Simulation summary

| Crystal | Space group | Case | Functional | Remark | Result |
|---|---|---|---|---|---|
| ordered TiCl1.5I1.5 | Amm2, #38 | - | r2SCAN+D3(BJ) | - | average DOS within approximately ±0.4 eV of the Fermi level 0.440 states/eV per atom; largest local magnetic moment (spin contribution) 0.004 μB |
| FeCo2Ge2 (iron cobalt germanide) | Pmma, #51 | - | LDA (VWN) | - | average DOS within approximately ±0.4 eV of the Fermi level 0.922 states/eV per atom; spin polarization near the Fermi level -32.43 %; largest local magnetic moment (spin contribution) 2.182 μB |
| YRh2PtB (yttrium rhodium platinum boride) | P2/m, #10 | - | optB88-vdW | - | average DOS within approximately ±0.4 eV of the Fermi level 0.152 states/eV per atom |
| Zr3FeSi3 (zirconium iron silicide) | C2/m, #12 | cobalt on the iron site, 1 in every 6 substituted | TM | - | average DOS within approximately ±0.4 eV of the Fermi level 0.528 states/eV per atom |
| Hf5NbN6 (hafnium niobium nitride) | P-6m2, #187 | oxygen on the nitrogen site (site 3 of 3), 1 in every 24 substituted | SOGGA | - | average DOS within approximately ±0.4 eV of the Fermi level 0.279 states/eV per atom |
| trinickel silicide (Ni3Si) | Pm-3m, #221 | - | AM05 | - | average DOS within approximately ±0.4 eV of the Fermi level 0.642 states/eV per atom |
| Ag-Al compound Ag5Al | Pmmn, #59 | - | r2SCAN meta-GGA | doubtful | average DOS within approximately ±0.4 eV of the Fermi level 0.294 states/eV per atom |
| Mg-Rh-Ni compound Mg4RhNi | P4/mmm, #123 | neutral rhodium vacancy, 24-site supercell | r2SCAN meta-GGA | - | average DOS within approximately ±0.4 eV of the Fermi level 0.432 states/eV per atom |
| WAs4 (tungsten arsenide) | C2/c, #15 | - | v2-sregTM | - | average DOS within approximately ±0.4 eV of the Fermi level 0.272 states/eV per atom |
| Nb3Mo9S6As2Se16 | Cm | far pair | HISS | - | average DOS within approximately ±0.4 eV of the Fermi level 0.348 states/eV per atom |
| NbTe5 (niobium telluride) | Cmcm, #63 | antimony on the niobium site, 1 in every 6 substituted | HSE06+D3(BJ) | - | average DOS within approximately ±0.4 eV of the Fermi level 0.304 states/eV per atom |
| Cr-Pt-Pd compound CrPt2Pd | P4/mmm, #123 | cobalt on the chromium site, 1 in every 8 substituted | DFT (PBEsol) | - | average DOS within approximately ±0.4 eV of the Fermi level 1.241 states/eV per atom; spin polarization near the Fermi level 36.29 %; cell spin magnetic moment 21 μB; largest local magnetic moment (spin contribution) 2.770 μB |
| Au7In6Sb2 (gold indium antimonide) | P-3m1, #164 | - | DFT (PBEsol) | - | average DOS within approximately ±0.4 eV of the Fermi level 0.366 states/eV per atom |
| Fe-Al compound Fe3Al4 | C2/m, #12 | tin on the aluminum site (10-fold site), 4.17% Sn substitution | DFT (PBEsol) | - | average DOS within approximately ±0.4 eV of the Fermi level 0.637 states/eV per atom; spin polarization near the Fermi level -34.78 %; cell spin magnetic moment 28.93 μB; largest local magnetic moment (spin contribution) 1.978 μB |
| ordered SnS1.5Te0.5 | P3m1, #156 | - | DFT-LDA | - | average DOS within approximately ±0.4 eV of the Fermi level 0.243 states/eV per atom |
| Zr2Te (zirconium telluride) | C2/m, #12 | neutral zirconium vacancy (next to 5 Te and 8 Zr), 36-site supercell | HSEsol | - | average DOS within approximately ±0.4 eV of the Fermi level 0.531 states/eV per atom |
| Zr5Te4 (zirconium telluride) | I4/m, #87 | gold on the zirconium site (12-fold site), 1 in every 15 substituted | DFT (PBEsol) | - | average DOS within approximately ±0.4 eV of the Fermi level 0.560 states/eV per atom |
| MgY4Te5 (magnesium yttrium telluride) | I4/m, #87 | neutral interstitial boron, 30-site supercell | DFT (PBEsol) | - | average DOS within approximately ±0.4 eV of the Fermi level 0.437 states/eV per atom |
| Ti4CuSe8 | I-4m2 | - | DFT (PBEsol) | - | average DOS within approximately ±0.4 eV of the Fermi level 0.541 states/eV per atom |
| Hf2TiSi2 (hafnium titanium silicide) | C2/m, #12 | - | LAK | - | average DOS within approximately ±0.4 eV of the Fermi level 0.549 states/eV per atom |
| Nb6InS8 (niobium indium sulfide) | P3, #143 | selenium on the sulfur site (site 4 of 4), 6.25% Se substitution | HSEsol | - | average DOS within approximately ±0.4 eV of the Fermi level 0.174 states/eV per atom |
| Mo-Ru-Co compound MoRu5Co | P3m1, #156 | copper on the ruthenium site (site 4 of 10), 10% Cu substitution | N12 | doubtful: the cells may be in different spin or electronic states, so their differences needn't come from the stated change | average DOS within approximately ±0.4 eV of the Fermi level 1.049 states/eV per atom; spin polarization near the Fermi level 0.34 %; cell spin magnetic moment 0.618 μB; largest local magnetic moment (spin contribution) 0.844 μB |
| YCu2Sb2S2O4 | I4/mmm, #139 | neutral copper vacancy, 44-site supercell | HSE06+D3(BJ) | - | average DOS within approximately ±0.4 eV of the Fermi level 0.205 states/eV per atom |
| Heusler ScPd2Sn | - | tungsten on the scandium site, 1 in every 8 substituted | r2SCAN+SOC | - | average DOS within approximately ±0.4 eV of the Fermi level 0.434 states/eV per atom |